{"formula": "Ti3GaC4", "sg": "No. 221", "case": "(211) slab", "xc": "r2SCAN", "surface energy σ [J/m2]": 1.83}